Computed values

Q: What does HSE06 ΔSCF give for an O atom (bonded to 1 Si at 1.55 Å; 2.9 Å from the defect's centre; 3.7 Å into the amorphous SiO2 from the interface) at a Si dangling bond (backed by three O) with added O (charge -1; 3.0 Å into the amorphous SiO2 from the interface) in a stack of SiO2 film on the Si(001) substrate (remark: atoms' shifts narrowly missed their lab check; one small model of the interface; a bond of the stack has broken)?
A: The ΔEB(O 1s) referenced to the average line position inside the a-SiO2 layer without the defect is -4.27 eV.

Q: What does transition-state theory on HSE06-D3(BJ)//r2SCAN+rVV10 give for the reaction BuCCH → C6H9* + H* (by C-H scission, opening one of the surface's Si-O bonds; BuCCH = 1-hexyne) on amorphous SiO2 surface bearing 4.1 OH groups per nm² (1.45 nm² cell, gas at 10 Pa) (remark: r2SCAN+rVV10 missed its lab check on sticking probabilities; a higher saddle may lie on the way; one patch of a glass that a learned potential made; the slab has a lower form; with estimated vibrations)?
A: The log10 of the forward rate constant from the adsorbed state (s⁻¹) at 250 °C is -8.2.

Q: What does PBEsol ΔSCF on HSE06 geometries give for an added N atom (bonded to 3 C at 1.54 to 1.58 Å; 3.2 Å into the 4H-SiC from the interface at the Si face (0001) of 4H-SiC) at a C vacancy with 3 N in place of 3 Si beside it (charge +2; spin moment 1 μB; 3.7 Å into the 4H-SiC from the interface at the Si face (0001) of 4H-SiC) in a stack of SiO2 on polar 4H-SiC surfaces (remark: atoms' shifts narrowly missed their lab check; one small model of the interface; the mean of any spin-split line; includes a wider rearrangement of the stack; atoms move off their sites)?
A: The N 1s XPS peak position in binding energy (4H-SiC VBM at zero, calibrated to one measured peak) is 398.93 eV.

Q: What does r²SCAN give for a Ga atom (neighbours O at 1.81, 1.84 and 1.85 Å; H at 1.59 Å; nearest metal Ga at 3.06 Å; 1.59 Å from the defect) at an O vacancy holding one H (charge 0; as H on metal; the missing O was bonded to 3 Ga and 1 Zn; nearest metals Ga at 1.6 Å, Ga at 1.9 Å, Ga at 2.3 Å, Zn at 2.7 Å and Ga at 3.4 Å) in amorphous Ga-Zn oxide (Ga:Zn = 5:1) (remark: a learned potential made the glass; this form is never the stable one in HSE06)?
A: The s-projected atomic spin population (PAW sphere) is 0.025 electrons, the p spin population ρp inside the atom's PAW sphere is 0.032 electrons and the d-orbital spin population in the atom's PAW sphere is 0.005 electrons.

Task: estimate the PBEsol ΔSCF on r2SCAN+rVV10 geometries result for a C atom (bonded to 3 H and C) of intact adsorbed EtSH on amorphous Al2O3 with 7.2 F per nm² (coverage 0.90 per nm²) (remark: not checked against measurements; one small patch, and a learned potential made the glass; the surface is metastable, as it has a lower form; a bond of the surface opens).
Answer: C 1s CLS (reference: C bonded to 3 H and C in gas-phase C2H5SH) 0.29 eV

Q: What does one-shot HSE06 on r2SCAN+rVV10 orbitals and geometries give for a self-standing CeO2(100) film of 7 cationic layers derived from the bulk Fm-3m fluorite structure (bare) (remark: not checked against measurements)?
A: The surface energy γ (mean of both faces) is 1.52 J m⁻² and the energy relative to the bulk cubic (fluorite, Fm-3m) phase is 398.2 meV per cation.

Q: What does GGA-PBEsol give for the 70° asymmetric grain boundary (10 -6 -4 1)/(8 -6 -2 -9) containing Cl solute atoms in close-packed hexagonal Ru (lowest arrangement found, 3.97 solute atoms per nm²) (remark: not checked against measurements; the solute changed the boundary's structure)?
A: The average E_seg per solute atom with respect to the preferred site in bulk Ru, negative if bound is -3.47 eV.

Task: estimate the HSE result for a Ni-on-Al substitution in Al3YN4 (Cm, #8) (an ordered alloy, on the 2a site with 4 N neighbours at a mean 1.96 Å) (remark: less sure for a partly filled d or f shell; the host's gap may be too narrow; this method missed its lab check).
Answer: (3+/0) defect level above the top of the valence band 0.66 eV, (3+/0) defect level below the bottom of the conduction band 3.08 eV, (0/1-) defect level above the top of the valence band 1.06 eV, (0/1-) defect level below the bottom of the conduction band 2.68 eV, (1-/2-) defect level above the top of the valence band 2.83 eV and (1-/2-) defect level below the bottom of the conduction band 0.91 eV